Relaxed structures from a DFT study of Cu on Mg's site in MgZnO2 (Pmc21)

They can include metastable forms and reference structures, such as a clean host or a free molecule. Learned potentials proposed many of the starting structures, and made any amorphous part.

A periodic cell (CuMg15O32Zn16, charge -1), relaxed in r2SCAN:
64
Lattice="-6.5291 5.614 5.1527 -6.5291 5.614 -5.1527 -6.5291 -5.614 5.1527" pbc="T T T"
Mg -9.783 4.671 -2.576
Mg -6.524 4.684 -2.564
O -8.159 3.757 -1.983
O -4.892 3.753 -1.981
O -9.775 6.541 -1.98
Mg -9.824 0.958 -0.005
Mg -6.526 0.957 -0.01
Mg -3.229 0.958 -0.006
Zn -11.435 3.75 -0.002
Zn -8.163 3.746 0.006
Zn -4.891 3.746 0.008
Mg -9.779 6.578 -0.012
Zn -11.402 9.357 -0.01
Cu -13.07 0.788 0.051
O -11.376 1.924 0.61
O -8.162 1.852 0.572
O -4.891 1.852 0.573
O -13.056 4.732 0.592
O -9.781 4.717 0.596
O -6.527 4.669 0.623
O -11.409 7.462 0.582
O -13.052 10.131 0.65
Mg -9.8 -0.944 2.576
Mg -6.526 -0.948 2.574
Zn -14.64 1.871 2.559
Zn -11.468 1.868 2.557
Zn -8.174 1.864 2.559
Zn -4.878 1.862 2.559
Mg -13.054 4.672 2.56
Mg -9.797 4.664 2.563
Mg -6.525 4.657 2.61
Zn -14.687 7.49 2.57
Zn -11.421 7.488 2.571
O -8.164 -1.837 3.155
O -4.888 -1.836 3.157
O -9.803 0.926 3.172
O -6.527 0.931 3.167
O -8.174 3.743 3.152
O -4.878 3.741 3.152
O -14.679 3.771 3.162
O -11.43 3.769 3.163
O -16.308 6.533 3.177
O -13.055 6.54 3.174
O -9.797 6.534 3.176
O -13.054 0.918 3.268
Zn -8.15 -1.86 5.148
Mg -9.803 0.966 5.14
Mg -6.526 0.981 5.141
Zn -8.177 3.746 5.143
Zn -14.686 3.753 5.147
Zn -11.427 3.754 5.148
Mg -13.053 0.956 5.246
O -9.802 -0.895 5.749
O -8.171 1.85 5.734
O -14.703 1.886 5.742
O -11.405 1.888 5.744
O -8.212 -3.683 5.765
O -16.315 4.701 5.76
O -13.057 4.708 5.757
O -9.795 4.702 5.759
Mg -9.786 -0.95 7.715
Zn -14.685 1.876 7.756
Zn -11.42 1.877 7.758
O -13.052 0.93 8.171

A periodic cell (CuMg15O32Zn16, charge +1, atomic moments summing to 1.9 μB), relaxed in r2SCAN:
64
Lattice="-6.5291 5.614 5.1527 -6.5291 5.614 -5.1527 -6.5291 -5.614 5.1527" pbc="T T T"
Mg -9.79 4.658 -2.572
Mg -6.516 4.654 -2.574
O -8.15 3.758 -1.998
O -4.89 3.754 -1.99
O -9.776 6.54 -1.988
Mg -9.795 0.936 -0.01
Mg -6.532 0.967 0.003
Mg -3.271 0.957 -0.011
Zn -8.149 3.749 -0.005
Zn -11.437 3.757 -0.007
Zn -4.899 3.754 0
Mg -13.05 6.58 0
Mg -9.785 6.56 -0.003
Zn -11.368 9.327 -0.018
O -11.501 1.831 0.565
O -8.181 1.869 0.586
O -4.888 1.873 0.587
O -13.046 4.706 0.609
O -9.801 4.675 0.592
O -6.529 4.711 0.63
O -11.411 7.467 0.59
O -13.016 10.305 0.568
Mg -9.788 -0.95 2.581
Mg -6.522 -0.942 2.566
Zn -14.683 1.877 2.587
Zn -11.441 1.865 2.595
Zn -8.159 1.871 2.574
Zn -4.895 1.869 2.573
Mg -6.522 4.638 2.599
Mg -13.053 4.671 2.584
Mg -9.791 4.655 2.568
Zn -14.687 7.482 2.582
Zn -11.425 7.481 2.581
O -8.151 -1.852 3.164
O -4.898 -1.865 3.167
O -13.063 0.914 3.172
O -9.807 0.932 3.166
O -6.527 0.927 3.177
O -14.684 3.748 3.159
O -11.422 3.741 3.154
O -8.16 3.757 3.172
O -4.883 3.755 3.161
O -16.331 6.531 3.179
O -13.057 6.539 3.184
O -9.783 6.528 3.178
Zn -8.147 -1.813 5.142
Mg -13.058 0.955 5.143
Mg -9.794 0.968 5.15
Zn -8.177 3.74 5.145
Zn -11.423 3.753 5.15
Cu -6.568 -4.696 5.173
Zn -14.68 3.747 5.153
O -8.117 -3.718 5.709
O -9.789 -0.908 5.744
O -8.156 1.875 5.741
O -13.051 4.7 5.747
O -14.681 1.858 5.758
O -11.435 1.865 5.753
O -16.313 4.694 5.761
O -9.78 4.705 5.757
Mg -9.785 -0.954 7.716
Zn -14.718 1.896 7.731
Zn -11.404 1.882 7.727
O -13.066 0.934 8.41

A periodic cell (CuMg15O32Zn16, charge +3), relaxed in r2SCAN with forces of up to 0.30 eV/Å left:
64
Lattice="-6.5291 5.614 5.1527 -6.5291 5.614 -5.1527 -6.5291 -5.614 5.1527" pbc="T T T"
Mg -9.788 4.645 -2.556
O -8.192 3.715 -1.96
O -4.866 3.716 -1.961
Mg -6.529 4.64 -1.888
O -9.819 6.496 -1.914
Zn -11.143 9.184 -0.149
Mg -9.771 0.899 -0.009
Mg -6.529 0.935 0.004
Mg -3.286 0.899 -0.01
Zn -8.264 3.656 0.04
Zn -4.794 3.657 0.039
Zn -11.411 3.809 -0.006
Mg -13.058 6.542 0.033
Mg -9.794 6.525 0.046
O -6.529 4.689 0.397
Cu -13.058 1.566 0.507
O -8.166 1.813 0.61
O -4.891 1.813 0.609
O -13.058 4.649 0.649
O -9.801 4.677 0.637
O -11.431 7.469 0.605
O -11.314 1.902 0.684
Mg -6.529 4.506 2.411
Mg -9.799 -0.969 2.596
Mg -6.529 -0.975 2.599
Zn -8.146 1.782 2.578
Zn -4.913 1.782 2.578
Mg -16.305 4.647 2.582
Mg -13.058 4.645 2.628
Mg -9.811 4.647 2.582
Zn -14.668 7.463 2.6
Zn -11.449 7.464 2.598
Zn -14.779 1.878 2.723
Zn -11.338 1.877 2.723
O -8.155 3.714 3.117
O -4.902 3.714 3.116
O -8.159 -1.888 3.188
O -4.899 -1.888 3.188
O -9.769 0.882 3.239
O -6.529 0.882 3.225
O -13.059 0.966 3.155
O -14.698 3.747 3.215
O -11.417 3.747 3.215
O -16.311 6.503 3.192
O -13.057 6.517 3.189
O -9.805 6.503 3.191
Zn -8.444 3.571 5.004
Zn -8.176 -1.804 5.146
Mg -9.791 0.912 5.2
Mg -13.057 1.039 5.173
Zn -14.661 3.762 5.192
Zn -11.455 3.762 5.192
O -8.272 -3.712 5.837
O -9.786 -0.936 5.789
O -14.703 1.863 5.762
O -11.412 1.863 5.764
O -8.154 1.856 5.759
O -16.341 4.672 5.78
O -13.058 4.691 5.791
O -9.774 4.673 5.78
Zn -14.835 1.912 7.712
Zn -11.282 1.911 7.714
O -13.059 0.873 8.208
O -13.063 0.277 9.535

A periodic cell (CuMg15O32Zn16, charge +3, atomic moments summing to 1.9 μB), relaxed in r2SCAN:
64
Lattice="-6.5291 5.614 5.1527 -6.5291 5.614 -5.1527 -6.5291 -5.614 5.1527" pbc="T T T"
Mg -9.793 4.652 -2.569
Mg -6.526 4.674 -2.568
O -8.147 3.755 -1.997
O -4.905 3.753 -1.997
O -9.782 6.543 -1.987
Mg -9.771 0.938 -0.013
Mg -3.281 0.937 -0.013
Mg -6.527 0.969 0.012
Zn -8.153 3.748 -0.01
Zn -4.902 3.749 -0.01
Zn -11.436 3.762 -0.008
Mg -13.055 6.58 0.007
Mg -9.798 6.574 0.004
Zn -11.389 9.353 -0.016
O -13.055 10.404 0.542
O -11.478 1.835 0.581
O -8.172 1.881 0.598
O -4.88 1.88 0.597
O -13.057 4.685 0.605
O -9.806 4.673 0.587
O -6.528 4.703 0.61
O -11.428 7.503 0.595
Mg -9.788 -0.962 2.584
Mg -6.526 -0.955 2.573
Zn -14.68 1.865 2.608
Zn -11.428 1.865 2.608
Zn -8.158 1.873 2.578
Zn -4.894 1.873 2.577
Mg -6.526 4.632 2.582
Mg -13.055 4.661 2.591
Mg -9.794 4.65 2.569
Zn -14.68 7.487 2.583
Zn -11.43 7.486 2.581
O -8.153 -1.875 3.182
O -4.9 -1.874 3.182
O -13.054 0.931 3.176
O -9.798 0.929 3.167
O -6.525 0.929 3.176
O -14.688 3.731 3.162
O -11.422 3.731 3.161
O -8.158 3.754 3.174
O -4.893 3.754 3.173
O -16.322 6.535 3.169
O -13.054 6.541 3.185
O -9.787 6.534 3.169
Cu -6.526 -4.629 5.125
Zn -8.148 -1.852 5.145
Mg -13.055 0.96 5.149
Zn -8.19 3.739 5.137
Mg -9.783 0.96 5.157
Zn -14.684 3.745 5.151
Zn -11.428 3.746 5.15
O -8.102 -3.78 5.734
O -9.778 -0.942 5.74
O -8.153 1.89 5.749
O -13.056 4.69 5.745
O -14.682 1.863 5.754
O -11.428 1.863 5.754
O -16.317 4.689 5.755
O -9.793 4.689 5.754
Mg -9.787 -0.963 7.723
Zn -14.726 1.894 7.71
Zn -11.384 1.896 7.709
O -13.053 0.944 8.387

A periodic cell (CuMg15O32Zn16, atomic moments summing to 1 μB), relaxed in r2SCAN with forces of up to 0.11 eV/Å left:
64
Lattice="-6.5291 5.614 5.1527 -6.5291 5.614 -5.1527 -6.5291 -5.614 5.1527" pbc="T T T"
Mg -9.786 4.662 -2.57
Mg -6.521 4.663 -2.593
O -8.15 3.757 -1.988
O -4.895 3.755 -1.987
O -9.783 6.539 -1.979
Mg -3.267 0.946 -0.008
Mg -9.788 0.952 -0.001
Mg -6.526 0.957 -0.002
Zn -4.897 3.749 0.005
Zn -11.427 3.756 0
Zn -8.152 3.751 0.005
Mg -13.054 6.582 0
Mg -9.785 6.575 -0.004
Zn -11.404 9.356 -0.002
O -11.393 1.885 0.587
O -8.155 1.865 0.585
O -4.894 1.863 0.583
O -13.054 4.711 0.603
O -9.784 4.705 0.596
O -6.524 4.705 0.63
O -11.416 7.474 0.588
O -13.049 10.272 0.586
Mg -9.793 -0.949 2.579
Mg -6.525 -0.946 2.575
Zn -14.678 1.868 2.562
Zn -11.426 1.871 2.567
Zn -8.164 1.869 2.575
Zn -4.891 1.87 2.572
Mg -6.529 4.648 2.605
Mg -13.054 4.662 2.574
Mg -9.794 4.654 2.567
Zn -14.687 7.484 2.58
Zn -11.427 7.484 2.577
O -8.157 -1.854 3.158
O -4.894 -1.856 3.162
O -13.055 0.917 3.178
O -9.795 0.923 3.184
O -6.526 0.926 3.178
O -14.683 3.749 3.161
O -11.425 3.752 3.166
O -8.167 3.751 3.167
O -4.885 3.754 3.162
O -16.321 6.53 3.179
O -13.056 6.533 3.18
O -9.796 6.526 3.176
Cu -6.543 -4.658 5.108
Zn -8.149 -1.853 5.146
Mg -13.058 0.953 5.148
Mg -9.797 0.96 5.156
Zn -14.684 3.747 5.152
Zn -11.426 3.744 5.155
Zn -8.171 3.742 5.154
O -8.185 -3.729 5.722
O -14.681 1.864 5.75
O -8.164 1.858 5.744
O -9.791 -0.913 5.751
O -11.433 1.861 5.754
O -16.312 4.697 5.759
O -13.054 4.699 5.756
O -9.795 4.695 5.763
Mg -9.784 -0.956 7.721
Zn -14.712 1.881 7.736
Zn -11.415 1.877 7.741
O -13.069 0.93 8.352

A periodic cell (CuMg15O32Zn16, charge +2, atomic moments summing to 2.8 μB), relaxed in r2SCAN:
64
Lattice="-6.5291 5.614 5.1527 -6.5291 5.614 -5.1527 -6.5291 -5.614 5.1527" pbc="T T T"
Mg -9.794 4.657 -2.57
Mg -6.526 4.678 -2.566
O -8.149 3.761 -2
O -4.903 3.759 -2.001
O -9.785 6.541 -1.981
Mg -9.762 0.932 -0.014
Mg -3.29 0.932 -0.013
Mg -6.526 0.964 0.005
Zn -11.431 3.761 -0.007
Zn -8.15 3.751 -0.009
Zn -4.904 3.751 -0.009
Mg -13.056 6.573 0.003
Mg -9.798 6.573 0.004
Zn -11.387 9.353 -0.015
O -13.054 10.402 0.549
O -11.455 1.832 0.577
O -8.167 1.88 0.592
O -4.885 1.879 0.592
O -13.056 4.681 0.605
O -9.804 4.679 0.59
O -6.527 4.709 0.619
O -11.431 7.497 0.59
Mg -9.787 -0.958 2.583
Mg -6.526 -0.951 2.567
Zn -14.686 1.862 2.605
Zn -11.424 1.862 2.604
Zn -8.154 1.871 2.577
Zn -4.9 1.871 2.576
Mg -6.526 4.634 2.587
Mg -13.055 4.663 2.589
Mg -9.793 4.652 2.569
Zn -14.679 7.486 2.583
Zn -11.431 7.485 2.582
O -8.151 -1.872 3.178
O -4.901 -1.871 3.179
O -13.054 0.933 3.178
O -9.796 0.928 3.172
O -6.526 0.922 3.179
O -14.688 3.733 3.155
O -11.422 3.733 3.155
O -8.159 3.757 3.171
O -4.892 3.756 3.171
O -16.324 6.532 3.172
O -13.055 6.535 3.182
O -9.786 6.531 3.172
Cu -6.526 -4.622 5.14
Zn -8.153 -1.852 5.145
Mg -13.055 0.959 5.15
Zn -14.681 3.747 5.149
Zn -11.43 3.747 5.149
Zn -8.192 3.741 5.138
Mg -9.782 0.959 5.157
O -8.126 -3.782 5.731
O -9.779 -0.936 5.743
O -8.15 1.885 5.744
O -13.056 4.694 5.746
O -14.683 1.859 5.754
O -11.426 1.859 5.753
O -16.317 4.691 5.76
O -9.793 4.69 5.759
Mg -9.788 -0.962 7.722
Zn -14.727 1.892 7.713
Zn -11.383 1.893 7.712
O -13.054 0.943 8.395

A periodic cell (CuMg15O32Zn16, charge -1), relaxed in r2SCAN:
64
Lattice="-6.5291 5.614 5.1527 -6.5291 5.614 -5.1527 -6.5291 -5.614 5.1527" pbc="T T T"
Mg -9.789 4.679 -2.566
Mg -6.516 4.702 -2.565
O -8.153 3.779 -1.984
O -4.888 3.771 -1.974
O -9.776 6.552 -1.97
Mg -9.839 0.975 0.003
Mg -6.54 0.971 -0.009
Mg -3.253 0.97 -0.004
Zn -11.456 3.727 0.015
Zn -8.164 3.752 0.008
Zn -4.889 3.757 0.014
Mg -9.778 6.576 0.001
Zn -11.359 9.357 -0.018
O -11.419 1.897 0.612
O -8.173 1.863 0.581
O -4.906 1.865 0.578
O -9.791 4.71 0.597
O -6.529 4.679 0.627
O -13.054 4.76 0.603
O -11.403 7.474 0.585
O -12.994 10.15 0.64
Mg -9.799 -0.923 2.577
Mg -6.524 -0.931 2.575
Zn -14.651 1.889 2.578
Zn -11.473 1.881 2.552
Zn -8.178 1.877 2.569
Zn -4.879 1.872 2.564
Mg -13.054 4.689 2.569
Mg -9.796 4.672 2.565
Mg -6.524 4.668 2.615
Zn -14.696 7.514 2.57
Zn -11.426 7.51 2.573
O -4.87 3.754 3.147
O -8.164 -1.819 3.152
O -4.894 -1.824 3.173
O -9.807 0.944 3.185
O -6.527 0.946 3.173
O -14.68 3.788 3.171
O -11.431 3.781 3.17
O -8.172 3.755 3.16
O -9.811 6.543 3.178
O -16.312 6.554 3.183
O -13.062 6.561 3.175
O -13.059 0.935 3.277
Zn -8.153 -1.788 5.139
Mg -6.525 1.007 5.146
Mg -13.057 0.966 5.249
Mg -9.809 1.004 5.152
Zn -14.68 3.756 5.158
Zn -11.43 3.756 5.154
Zn -8.162 3.8 5.152
Cu -6.837 -4.842 5.312
O -8.169 1.891 5.734
O -8.275 -3.6 5.774
O -9.809 -0.861 5.753
O -14.705 1.889 5.761
O -11.42 1.898 5.771
O -16.298 4.719 5.762
O -13.055 4.722 5.758
O -9.808 4.715 5.77
Mg -9.782 -0.927 7.719
Zn -14.684 1.883 7.781
Zn -11.449 1.883 7.792
O -13.066 0.927 8.229

A periodic cell (CuMg15O32Zn16, charge -1), relaxed in r2SCAN:
64
Lattice="-6.5291 5.614 5.1527 -6.5291 5.614 -5.1527 -6.5291 -5.614 5.1527" pbc="T T T"
Mg -6.532 4.719 -2.605
O -8.159 3.777 -1.999
O -4.91 3.772 -1.995
O -9.803 6.538 -1.949
Mg -9.842 0.961 -0.004
Mg -6.544 0.96 -0.01
Mg -3.257 0.962 -0.007
Zn -11.453 3.734 0.004
Zn -8.173 3.748 -0.011
Zn -4.895 3.749 -0.007
Mg -9.803 6.583 0.015
Zn -11.45 9.405 0.001
O -11.419 1.9 0.592
O -8.179 1.858 0.569
O -4.91 1.858 0.573
O -13.069 4.742 0.593
O -9.797 4.71 0.595
O -6.535 4.658 0.608
O -11.432 7.493 0.577
O -13.064 10.28 0.603
Zn -11.485 1.867 2.535
Mg -9.809 -0.938 2.57
Mg -6.536 -0.947 2.575
Mg -3.262 -0.931 2.575
Zn -14.669 1.878 2.644
Zn -8.187 1.87 2.556
Zn -4.887 1.866 2.563
Mg -6.525 4.619 2.585
Mg -13.063 4.68 2.562
Mg -9.806 4.665 2.562
Zn -14.681 7.511 2.56
Zn -11.443 7.509 2.562
O -8.182 3.747 3.149
O -8.176 -1.841 3.156
O -4.893 -1.83 3.157
O -9.813 0.931 3.164
O -6.539 0.933 3.161
O -4.877 3.741 3.154
O -14.688 3.788 3.179
O -11.44 3.768 3.154
O -16.296 6.543 3.175
O -13.062 6.548 3.174
O -9.819 6.542 3.169
O -13.064 0.931 3.276
Cu -6.81 -4.507 4.869
Mg -9.797 0.98 5.129
Mg -6.537 0.992 5.134
Zn -11.432 3.755 5.136
Zn -8.154 3.8 5.15
Zn -8.155 -1.859 5.153
Zn -14.696 3.755 5.161
Mg -13.054 0.951 5.255
O -9.809 -0.885 5.743
O -11.404 1.892 5.734
O -8.172 1.884 5.725
O -14.71 1.881 5.756
O -16.323 4.705 5.756
O -13.061 4.708 5.759
O -9.813 4.71 5.758
O -8.282 -3.665 5.861
Mg -9.792 -0.942 7.714
Zn -11.378 1.9 7.737
Zn -14.687 1.865 7.77
O -13.001 0.899 8.084

A periodic cell (CuMg39O80Zn40, charge -1), relaxed in r2SCAN:
160
Lattice="13.0582 0 0 6.5291 5.614 -10.3053 6.5291 11.228 5.1527" pbc="T T T"
Zn 8.124 7.473 -7.759
Zn 17.989 7.475 -7.754
Mg 6.531 4.676 -7.718
Mg 9.788 4.665 -7.723
Mg 13.059 4.662 -7.725
Mg 16.329 4.665 -7.723
Zn 11.41 7.475 -7.737
Zn 14.704 7.477 -7.74
Mg 9.78 10.258 -7.732
Mg 13.057 10.259 -7.726
Mg 16.334 10.258 -7.731
Mg 19.587 10.269 -7.731
O 6.527 6.528 -7.062
O 9.784 6.533 -7.116
O 13.058 6.538 -7.132
O 16.328 6.533 -7.116
O 11.419 9.362 -7.14
O 14.694 9.362 -7.14
O 17.963 9.369 -7.119
O 21.21 9.366 -7.121
O 13.057 12.132 -7.125
O 16.332 12.133 -7.118
O 19.586 12.143 -7.111
O 22.841 12.134 -7.12
Mg 9.785 6.581 -5.152
Mg 13.056 6.578 -5.16
Mg 16.327 6.581 -5.152
Zn 14.707 14.961 -5.156
Zn 24.472 14.969 -5.156
Zn 4.898 3.752 -5.137
Zn 8.161 3.751 -5.136
Zn 11.421 3.755 -5.145
Zn 14.697 3.756 -5.145
Mg 6.529 6.571 -5.111
Zn 8.149 9.359 -5.142
Zn 11.418 9.363 -5.149
Zn 14.689 9.362 -5.149
Zn 17.96 9.357 -5.14
Mg 13.058 12.188 -5.15
Mg 16.334 12.169 -5.145
Mg 19.587 12.178 -5.139
Mg 22.842 12.173 -5.146
Zn 17.954 14.967 -5.138
Zn 21.218 14.967 -5.138
O 13.058 4.71 -4.555
O 11.424 7.48 -4.565
O 14.688 7.48 -4.564
O 11.412 13.064 -4.563
O 14.707 13.059 -4.561
O 6.53 4.695 -4.52
O 9.789 4.713 -4.54
O 16.329 4.714 -4.54
O 8.162 7.483 -4.538
O 17.952 7.481 -4.539
O 9.787 10.305 -4.536
O 13.054 10.309 -4.547
O 16.323 10.301 -4.535
O 19.584 10.316 -4.514
O 17.96 13.082 -4.547
O 21.216 13.082 -4.546
O 13.064 15.745 -4.498
O 16.331 15.917 -4.542
O 19.587 15.92 -4.546
O 22.843 15.916 -4.541
Zn 4.898 1.869 -2.561
Zn 8.162 1.868 -2.561
Mg 6.529 4.657 -2.553
Mg 9.79 4.668 -2.569
Mg 13.057 4.663 -2.58
Mg 16.325 4.668 -2.569
Zn 8.158 7.492 -2.556
Zn 11.421 7.49 -2.577
Zn 14.685 7.49 -2.577
Zn 17.952 7.491 -2.556
Mg 9.793 10.28 -2.565
Mg 13.057 10.282 -2.576
Mg 16.322 10.278 -2.565
Zn 11.434 13.111 -2.576
Zn 14.695 13.11 -2.574
Zn 11.432 1.875 -2.546
Zn 14.685 1.875 -2.544
Mg 19.587 10.285 -2.54
Zn 17.963 13.099 -2.548
Zn 21.221 13.099 -2.548
O 4.895 3.755 -1.981
O 8.163 3.754 -1.98
O 11.422 3.776 -1.997
O 14.693 3.777 -1.998
O 6.527 6.533 -1.958
O 9.794 6.542 -1.963
O 13.054 6.543 -1.975
O 16.316 6.543 -1.965
O 8.165 9.373 -1.973
O 11.428 9.373 -1.985
O 14.687 9.373 -1.984
O 17.951 9.372 -1.972
O 9.803 12.149 -1.964
O 13.062 12.15 -1.967
O 16.322 12.147 -1.963
O 11.425 14.985 -1.968
O 14.693 14.984 -1.966
O 17.954 14.989 -1.987
O 21.221 14.99 -1.987
O 19.591 12.152 -1.926
Cu 13.034 0.783 0.043
Mg 9.827 0.949 -0.003
Mg 3.23 0.951 -0.003
Mg 6.529 0.952 0.004
Zn 4.884 3.739 0.01
Zn 8.178 3.738 0.012
Zn 11.446 3.744 -0.003
Zn 14.674 3.739 -0.004
Mg 6.53 6.56 0.014
Mg 9.796 6.574 0.007
Mg 13.058 6.582 -0.003
Mg 16.32 6.573 0.007
Zn 8.162 9.361 0.02
Zn 11.429 9.366 0.006
Zn 14.694 9.366 0.007
Zn 17.959 9.36 0.02
Mg 9.8 12.193 0.01
Mg 13.06 12.19 0.006
Mg 16.322 12.193 0.011
Mg 19.59 12.193 0.07
O 4.893 1.85 0.581
O 8.165 1.849 0.579
O 1.678 1.914 0.607
O 11.371 1.922 0.612
O 3.269 4.713 0.605
O 6.531 4.685 0.607
O 9.791 4.714 0.607
O 13.061 4.729 0.607
O 8.162 7.472 0.591
O 11.427 7.485 0.592
O 14.69 7.485 0.591
O 17.955 7.47 0.59
O 9.799 10.315 0.607
O 13.061 10.316 0.608
O 16.322 10.316 0.609
O 19.589 10.295 0.616
O 11.434 13.094 0.598
O 14.687 13.093 0.598
O 17.938 13.11 0.584
O 21.242 13.111 0.585
Zn 4.892 7.467 2.581
Zn 8.166 7.466 2.582
Zn 11.427 7.479 2.583
Zn 14.685 7.479 2.582
Mg 6.53 10.271 2.609
Mg 9.794 10.272 2.582
Mg 13.058 10.27 2.582
Mg 16.323 10.271 2.583
O 19.588 12.152 3.036
O 8.174 9.346 3.156
O 17.945 9.346 3.156
O 11.428 9.361 3.172
O 14.688 9.361 3.172
O 9.804 12.141 3.175
O 13.059 12.138 3.185
O 16.314 12.141 3.175

A periodic cell (CuMg39O80Zn40, charge +1, atomic moments summing to 1.9 μB), relaxed in r2SCAN with forces of up to 0.11 eV/Å left:
160
Lattice="13.0582 0 0 6.5291 5.614 -10.3053 6.5291 11.228 5.1527" pbc="T T T"
Mg 9.803 4.646 -7.72
Mg 6.545 4.657 -7.718
Mg 13.061 4.654 -7.725
Mg 16.325 4.653 -7.726
Zn 8.143 7.472 -7.691
Zn 11.424 7.488 -7.728
Zn 14.68 7.492 -7.725
Zn 17.951 7.491 -7.703
Mg 9.792 10.27 -7.723
Mg 13.054 10.272 -7.726
Mg 16.316 10.276 -7.728
Mg 19.585 10.282 -7.722
O 17.953 9.364 -7.151
O 21.214 9.352 -7.156
O 6.515 6.525 -7.125
O 9.78 6.53 -7.142
O 13.053 6.53 -7.131
O 16.327 6.534 -7.144
O 11.421 9.365 -7.14
O 14.688 9.369 -7.138
O 13.057 12.145 -7.12
O 16.322 12.144 -7.121
O 19.588 12.148 -7.125
O 22.853 12.142 -7.123
Zn 4.897 3.742 -5.161
Zn 8.161 3.738 -5.152
Zn 11.428 3.747 -5.151
Zn 14.684 3.742 -5.154
Mg 9.792 6.568 -5.157
Mg 13.055 6.571 -5.156
Mg 16.318 6.568 -5.157
Mg 19.594 12.187 -5.153
Zn 14.749 14.934 -5.162
Zn 24.472 14.973 -5.158
Mg 6.523 6.563 -5.141
Zn 8.161 9.358 -5.148
Zn 11.422 9.357 -5.145
Zn 14.686 9.357 -5.145
Zn 17.949 9.357 -5.146
Mg 13.064 12.179 -5.149
Mg 16.332 12.173 -5.148
Mg 22.859 12.19 -5.15
Zn 17.971 14.965 -5.146
Zn 21.221 14.974 -5.148
O 6.528 4.689 -4.556
O 9.794 4.694 -4.558
O 13.059 4.695 -4.552
O 16.32 4.689 -4.56
O 8.159 7.473 -4.575
O 11.421 7.472 -4.57
O 14.688 7.471 -4.57
O 17.95 7.472 -4.57
O 9.79 10.315 -4.55
O 19.586 10.308 -4.562
O 11.44 13.111 -4.56
O 14.697 13.079 -4.555
O 17.961 13.086 -4.56
O 21.227 13.095 -4.563
O 13.11 15.944 -4.585
O 13.054 10.31 -4.546
O 16.323 10.305 -4.543
O 16.333 15.913 -4.537
O 19.595 15.926 -4.543
O 22.87 15.937 -4.547
Zn 4.899 1.867 -2.573
Zn 8.156 1.871 -2.57
Zn 11.397 1.893 -2.573
Zn 14.705 1.874 -2.569
Mg 6.524 4.651 -2.581
Mg 9.785 4.668 -2.585
Mg 13.058 4.669 -2.585
Mg 16.32 4.655 -2.584
Zn 8.153 7.487 -2.579
Zn 11.421 7.487 -2.579
Zn 14.687 7.486 -2.578
Zn 17.946 7.482 -2.576
Mg 9.791 10.27 -2.572
Mg 13.059 10.267 -2.572
Mg 16.327 10.266 -2.568
Mg 19.586 10.265 -2.588
Zn 11.434 13.088 -2.562
Zn 14.699 13.083 -2.562
Zn 17.962 13.089 -2.573
Zn 21.227 13.092 -2.576
O 4.889 3.748 -1.99
O 14.681 3.742 -1.981
O 8.162 3.752 -1.99
O 11.425 3.761 -1.991
O 6.524 6.525 -1.983
O 9.787 6.534 -1.978
O 13.054 6.532 -1.973
O 16.316 6.522 -1.974
O 8.156 9.368 -1.984
O 11.424 9.367 -1.988
O 14.693 9.364 -1.985
O 17.961 9.362 -1.98
O 9.798 12.146 -1.967
O 13.063 12.14 -1.967
O 16.333 12.141 -1.963
O 19.595 12.137 -1.979
O 11.439 14.984 -2.008
O 14.694 14.975 -1.994
O 17.962 14.971 -1.982
O 21.224 14.976 -1.987
Mg 3.258 0.922 -0.005
Cu 13.002 0.943 0.042
Mg 6.518 0.957 0.007
Mg 9.777 0.959 -0.004
Zn 4.898 3.743 -0.002
Zn 14.67 3.749 -0.003
Zn 8.157 3.751 -0.002
Zn 11.419 3.806 -0.013
Mg 6.526 6.569 -0.009
Mg 9.79 6.585 -0.005
Mg 13.059 6.583 -0.001
Mg 16.317 6.561 0
Zn 8.16 9.361 0.006
Zn 11.433 9.359 0.002
Zn 14.697 9.357 0.006
Zn 17.963 9.355 0.009
Mg 9.791 12.18 0.005
Mg 13.061 12.18 0.006
Mg 16.329 12.179 0.008
Mg 19.587 12.174 -0.018
O 1.566 1.816 0.576
O 4.868 1.857 0.585
O 8.158 1.866 0.588
O 11.435 1.903 0.568
O 3.242 4.668 0.602
O 6.522 4.695 0.603
O 9.786 4.708 0.602
O 13.059 4.698 0.605
O 8.153 7.478 0.587
O 11.425 7.476 0.592
O 14.693 7.473 0.594
O 17.951 7.469 0.589
O 9.795 10.309 0.602
O 13.064 10.308 0.61
O 16.332 10.308 0.608
O 19.59 10.323 0.64
O 11.423 13.089 0.589
O 14.697 13.085 0.593
O 17.972 13.085 0.611
O 21.205 13.081 0.612
Zn 4.896 7.474 2.575
Zn 8.161 7.469 2.573
Zn 11.424 7.485 2.581
Zn 14.691 7.487 2.582
Mg 6.538 10.25 2.604
Mg 9.803 10.263 2.568
Mg 13.062 10.271 2.582
Mg 16.325 10.269 2.574
O 8.172 9.36 3.169
O 11.429 9.368 3.172
O 14.697 9.37 3.171
O 17.959 9.366 3.176
O 9.781 12.137 3.184
O 13.056 12.146 3.186
O 16.33 12.144 3.186
O 19.574 12.155 3.275
